DFT results

When GaMoO3 in C2/c is calculated with Boltzmann equation in r²SCAN+U (remark: without scattering by spins), the ratio of the best direction's lattice thermal conductivity to the worst's at 300 K by the Boltzmann equation in r2SCAN+U is 1.48, the lattice thermal conductivity in its worst direction at 300 K by the Boltzmann equation in r2SCAN+U is 11.83 W/(m K) and the mean lattice thermal conductivity in r2SCAN+U at 300 K is 14.5 W/(m K).
We ran Boltzmann equation in r²SCAN+U on Cr5(PO4)4 in P-1 (remark: without scattering by spins) and found that its ratio of the best direction's lattice thermal conductivity to the worst's at 300 K by the Boltzmann equation in r2SCAN+U is 1.40, its lattice thermal conductivity in its worst direction at 300 K by the Boltzmann equation in r2SCAN+U is 2.94 W/(m K) and its mean lattice thermal conductivity in r2SCAN+U at 300 K is 3.60 W/(m K).